- La,Al-codoped m-HfO2 (P21/c), 3.12% La and 3.12% Al per cation site, compensating V_O on 1.56% of O sites, σ = 0, single SQS configuration, Hf30LaAlO63: DFT (LDA) (remark: not checked against measurements) average high-frequency dielectric constant ε∞ 4.94
- ZrO2 (polar orthorhombic, No. 29) doped with Y and V on 9.38% and 9.38% of the cation sites respectively, σ = 0, single SQS configuration, Zr26Y3V3O64: DFT-HSE06 (remark: not checked against measurements; the polar phase is strongly distorted) average high-frequency dielectric constant ε∞ 4.70